Formula & Symmetry & Case & Method & Remark & Result & observed \\
\hline
V4MoAs3 & I4/mcm & - & PBE & - & maximum local spin moment 0.000 μB & - \\
lead titanium chloride (PbTiCl$_6$) & R3 & +3% equibiaxial strain in (0001) & rev-vdW-DF2 & - & volume per atom 28.6 Å³ per atom & - \\
cesium niobium oxide (CsNbO$_3$) & R3m & - & r²SCAN & doubtful: it includes the strain energy of another functional's geometry & enthalpy of formation -2.61 eV atom⁻¹ & - \\
CuAu-ordered AgInSe$_2$ & - & - & r²SCAN+rVV10 & doubtful: the gap is so narrow that the bands may be crossed or inverted & calculated band gap 0.14 eV & AgInSe2 (chalcopyrite, I-42d): band gap = 1.24 eV \\
ordered Mg$_{0.5}$Cd$_{0.5}$Se & P3m1 & - & vdW-DF2 & - & enthalpy of formation -1.09 eV atom⁻¹ & - \\
cobalt silver silicide (CoAgSi$_2$) & Pmn2$_1$ & - & PBE & - & enthalpy of formation 0.04 eV atom⁻¹ & - \\
AgGeN & P63mc & - & PBEsol & - & volume per atom 13.8 Å³ per atom & - \\
rock-salt TiN & Fm-3m & +1% uniaxial strain along [110] & PBEsol & - & DOS near E$_F$ (about ±0.2 eV) 0.406 states/eV per atom; average Fermi velocity 7.251 10⁵ m/s; strain energy 1.226 meV atom⁻¹; stress along the uniaxial loading direction (positive for tension) 4.568 GPa & - \\
WHfSSe$_3$ & P3m1 & - & PET-OMAD-S (machine-learned potential) & doubtful: it includes the strain energy of another functional's geometry & enthalpy of formation -0.91 eV atom⁻¹ & - \\
B2 LiAu & - & - & PBE+D3(BJ) & without LO-TO splitting & highest-frequency Γ mode without LO–TO splitting 367 1/cm & - \\
half-Heusler VFeSb & - & with the lattice vectors of NbFeSb & MS2 & doubtful & maximum local spin moment 1.281 μB & - \\
tungsten telluride (WTe$_2$) & - & sheet & LAK & without LO-TO splitting & highest-frequency Γ mode without LO–TO splitting 245 1/cm & - \\